First-principles data

| Formula | Space group | Case | Method | Remark | Result |
|---|---|---|---|---|---|
| near-interface O vacancy in Si4O5N2/Si(001) | - | within a-Si4O5N2, 4.7 Å beyond interface 1, first shell of 2 Si | HSE06 | one site in one model; one charge is only metastable; the defect moves or rebonds away from this site; its rebonding leaves an atom further out short of a bond; not converged with the cell's size; this method missed its lab check | thermodynamic charge-state transition energy (+2/+1) from the top of the silicon valence band -0.35 eV; trap depth below the Si conduction band, +2/+1 transition 1.48 eV; Fermi level above the amorphous Si4O5N2 VBM at which charge states +2 and +1 have equal formation energy 2.00 eV; E_CBM(a-Si4O5N2) − ε(+2/+1) 4.01 eV |
| zinc-blende Si0.5Ge0.5 | - | Ag incorporated on the Si sublattice, an ordered alloy, charge +1, spin 1, about Cs symmetry, nucleus: Ge with 3 Si at 2.37 to 2.40 Å and 1 Ag at 2.53 Å, 4.16 Å from the atom with the most spin, mean of 2 alike | HSE06 | the isotropic part lacks core polarization | principal HFCC A(⁷³Ge), smallest in magnitude -10.9 MHz; intermediate-magnitude principal value of the ⁷³Ge hyperfine tensor -11.3 MHz; germanium-73 hyperfine interaction along the principal axis of strongest coupling -32.2 MHz |
| IrAl | Pm-3m | Mn on Al's site at the antiphase boundary on (110), with a shift of 1/2[1-11], after sliding sideways from the ideal structure | r2SCAN | - | Q_Bader(Mn), site nearest the fault plane 0.90 e; d_min(Mn–X) at the site nearest the fault plane, X = any neighboring atom 2.57 angstrom; Bader charge on Mn in the bulk-like region far from the fault 0.96 e; shortest interatomic distance to Mn at a site far from the fault 2.626 angstrom; V_rel (far from the fault) 1.1 Å3 |
| P diffusing along the Σ11 (113)[1-10] STGB of fcc Cu | - | - | PBEsol | the same calculation in r2SCAN missed its lab check | segregation energy from the energetically most favorable site in bulk copper (negative if exothermic) -0.23 eV |
| m-hafnium oxide | - | complex formed by Si incorporated on the Hf sublattice and Sn incorporated on the Hf sublattice, charge +1, spin 1/2, about C1 symmetry, nucleus: Sn with 6 O at 1.99 to 2.11 Å, part of the defect, 4.86 Å from the atom with the most spin | r2SCAN on HSE06 geometries | - | Voronoi spin population of the atom 0.000 electrons |
| OH/H-terminated Si(100)-(2×1) (one of each per dimer, all OH on the same side of the dimer row) | - | Si atom (in C4H12NSi; bonded to 2 H and N, and to O of the surface) of the adsorbed product of the step O-H* + SiH2(NEt2)2 → O-SiH2(NEt2)* + HNEt2, adsorption density 0.85 nm⁻² | PBEsol ΔSCF on r2SCAN+rVV10 geometries | its lab check passed, but had no case like this; the surface is metastable, as it has a lower form; the product may have lower forms | E_B(Si 2p3/2) (adsorbate-free surface E_vac = 0, calibrated to one experimental line) 105.98 eV; Si 2p3/2 relative binding energy (substrate line set to zero) 2.27 eV |
| SnO2 (P42/mnm) with Br on 1.04% of the O sites (5.7×10²⁰ cm⁻³) | - | periodic array of neutral dopants, at the undoped r2SCAN lattice, site symmetry mm2, no spin-orbit coupling | r2SCAN | not checked against measurements; another form is close in energy, and other methods may prefer it | Fermi energy measured from the bottom of the conduction band in the dopant-free host with as many added electrons and a uniform neutralizing background 0.900 eV |
| a-In–Ga–Zn–O with cation ratio In:Ga:Zn = 1:3:6 | - | Ga atom (with a share of the trapped electrons; neighbours O at 1.86, 1.87 and 1.96 Å; nearest metal Zn at 2.46 Å; 1.39 Å from the defect) at an O vacancy (charge 0; the missing O was bonded to 1 Ga and 3 Zn; nearest metals Ga at 1.4 Å, Zn at 1.7 Å, Zn at 1.8 Å, Zn at 2.5 Å and Zn at 3.5 Å) | r2SCAN | a learned potential made the glass | number of s electrons gained within the atom's sphere on introducing the defect 0.10 |
| α-cristobalite SiO2(101) with 4.9 single silanols per nm² | - | band of the O-H stretch of OH bonded to Hf (the 3rd highest in wavenumber of 3 such; one mode per cell) at the reacting site after the step O-HfCl(OH)2* + H2O → O-Hf(OH)3* + HCl (earlier: HfCl4 binds at O-H and loses Cl as HCl, then H2O replaces the grafted group's Cl with OH, releasing HCl (twice)), 1.6 nm² cell | PBEsol | such values missed their lab check in r2SCAN+rVV10; the product may have lower forms | harmonic frequency 3708 cm-1 |
| GaN (gallium nitride) | - | complex formed by Ca incorporated on the Ga sublattice and Mn incorporated on the Ga sublattice, charge -1, spin 2, about Cs symmetry, nucleus: Ga with 4 N at 1.94 to 1.95 Å, 3.12 Å from the atom with the most spin, mean of 2 alike | HSE06 | the sign means little, as η is near 1 | ⁶⁹Ga nuclear quadrupole coupling eQV_zz/h 2.03 MHz; EFG asymmetry parameter η 0.91 |
| the reaction Mo(cyclo[C(CHCH3)CHCHCHCHCH])(PhEt)* → Mo(PhEt)* + cyclo[C(CHCH3)CHCHCHCHCH]* on Mo(111) | - | PhEt: ethylbenzene | harmonic transition-state theory on r2SCAN+rVV10//rev-vdW-DF2 | the same calculation in rev-vdW-DF2 missed its lab check on barriers; an adsorbate's ring lies on the surface, and has nearly left its metal; the barrier may be too low, as DFT didn't follow the whole path | log10(k_1/s⁻¹), forward step, T = 200 °C 7.4; log10(k_1/s⁻¹), forward step, T = 300 °C 8.3; log10(k_1/s⁻¹), forward step, T = 400 °C 9.0 |
| glassy La2Si2O7 | - | reaction Si-O + H2 → Si-H + H-O of one molecule with one Si-O bond, one scissile bond (1.59 Å, chosen for a low TS), attacked Si center bound to 4 O, leaving-group O to 1 Si and 2 La at 94° and 114° to the scissile bond | transition-state theory on r2SCAN+rVV10 | not checked against measurements; a learned potential made the glass; other bonds change too; the search is unsure in glasses with a metal; the attacked bond doesn't fully break; no tunnelling or back reaction | base-10 logarithm of the unimolecular rate constant in s⁻¹ for reaction of the pre-reactive complex at 400 °C 2.1; log10 of the reaction rate per bond in s⁻¹ at 400 °C, in equilibrium with the gas at 1 bar -3.4; base-10 logarithm of the unimolecular rate constant in s⁻¹ for reaction of the pre-reactive complex at 900 °C 6.1; log10 of the reaction rate per bond in s⁻¹ at 900 °C, in equilibrium with the gas at 1 bar 0.8 |
| 4H-silicon carbide | No. 186 | complex formed by Cl incorporated on the C sublattice and vanadium incorporated on the Si sublattice, 4H polytype, charge +1, spin 3/2, on the quasi-cubic site of C and the quasi-cubic site of Si, about Cs symmetry, nucleus: V with 4 C at 1.98 to 2.43 Å and 1 Cl at 2.35 Å, part of the defect and with the most spin | r2SCAN on HSE06 geometries | - | Voronoi spin population of the atom 1.740 electrons |
| unsupported (001) slab of rutile GeO2 (space group P42/mnm) containing 10 cation layers | - | 2 by 2 cell, each surface having taken up 4 HF for every 78 Å² | one-shot HSE06 on r2SCAN+rVV10 orbitals and geometries | not checked against measurements; sensitive to the arrangement of H; the k-mesh can miss a band edge | electron affinity (EA) based on the bulk conduction band edge, averaged over the top and bottom surfaces 4.91 eV |
| a-InZnO (In:Zn = 5:1) | - | O atom (bonded to 2 In and 1 Zn; 2.72 Å from the defect) at interstitial H (charge -1; as a hydroxyl; nearest metals Zn at 2.5 Å, In at 2.6 Å, In at 2.9 Å, In at 2.9 Å and In at 3.0 Å) | LAK on r2SCAN geometries | such values missed their lab check; a learned potential made the glass; it may ionize in a larger cell; metals trap two of the electrons, and in HSE06 such forms are almost never as stable as charge +1 | ¹⁷O NMR quadrupolar coupling parameter C_Q 3.86 MHz |
| ZrN (zirconium nitride) | No. 225 | migration of the P interstitial, P_N at rest (N ejected), p(PH3) = p(H2) = 1 bar, infinite dilution, compound formation suppressed | RPBE + harmonic transition-state theory on rescaled r2SCAN geometries and vibrations | not checked against measurements; the small cell strains the saddle, raising its energy | log10 P (permeability in atoms/m/s, T = 100 °C) -88.5; log10 P (permeability in atoms/m/s, T = 400 °C) -38.6; log10 P (permeability in atoms/m/s, T = 800 °C) -15.4 |
| polar Pca2₁ phase of Hf0.5Zr0.5O2 with 6.25 cat.% La and 6.25 cat.% Ta | - | (001) film with ε_xx = ε_yy = +2% in the film plane, one Hf14Zr14La2Ta2O64 SQS supercell, homogeneous reversal, former spacer layers carrying the polarization afterwards and former polar layers acting as spacers | r2SCAN+rVV10 | - | V‡ per cation site 35.50 Å3; calculated bandgap energy (at the transition state) 4.28 eV |
| anatase titanium dioxide | No. 141 | complex formed by Al incorporated on the Ti sublattice and the H interstitial, charge +1, spin 1/2, about Cs symmetry, nucleus: O with 1 Al at 1.92 Å and 2 Ti at 1.92 to 1.97 Å, 2.63 Å from the atom with the most spin, mean of 2 alike | HSE06 | a lower, rearranged state exists | atomic p spin population ρ_p (PAW sphere) 0.032 electrons |
| the reaction CH3CHO* → CH3CO* + H* on Pt(111) | - | - | rev-vdW-DF2 | this method missed its lab check | activation energy (E_a) relative to the adsorbed reactant state 0.11 eV; apparent activation barrier, referenced to the gas-phase reactant -0.49 eV |
| (2×1) phase of H-covered Ge(001) | - | reaction GeH3SiH3(g) + H* → GeH3* + SiH4(g) (exchange with a surface group; the two bonds swap partners) at a surface Sn atom next to Ge, 2.56 nm² simulation cell | ωB97M-V//r2SCAN+rVV10 with a CCSD(T) cluster correction | not checked against measurements | adsorption energy prior to reaction, negative for binding -0.46 eV |
| monolayer of MgCl2 sliding over an identically oriented SnS2 monolayer from the AbC AbC to the AbC BcA arrangement | - | anion positions in capital letters, lowest plane first, strained to remove the lattice mismatch | optB86b-vdW | not checked against measurements; this method probably binds layers somewhat too strongly | layer–layer binding energy E_b in the AbC AbC stacking 16.94 meV/Å²; sliding activation energy out of AbC AbC stacking 12.31 meV per unit cell; areal energy barrier to sliding, leaving the AbC AbC stacking configuration 1.065 meV/Å²; interlayer sliding barrier out of the AbC BcA stacking 10.65 meV per unit cell |
| gas-phase ion-pair formation e⁻ + Ru(NMe2) → Ru⁻ + NMe2⁺ (rearranged) + e⁻ | - | - | CCSD(T)//ωB97X-D3(BJ) | not checked against measurements; an atom's spin-orbit lowering may be too small | thermochemical threshold at 0 K 7.00 eV |
| polar Pca2₁ phase of HfO2 with 6.25 cat.% La and 6.25 cat.% V | - | stress-free cell, one SQS of composition Hf28La2V2O64, uniform +P to -P reversal, polar ↔ spacer layers | r2SCAN | not checked against measurements; another path to the same state is lower | barrier height for polarization switching 21.9 meV per formula unit |
| gaseous WCl5(NCO) | - | name: pentachloro(isocyanato)tungsten | binary-encounter-Bethe (BEB) theory on Hartree-Fock orbitals with an ωB97M-V threshold | not checked against measurements | total cross section for ionization by electron impact at 12 eV 0.0982 Å²; total cross section for ionization by electron impact at 15 eV 1.76 Å² |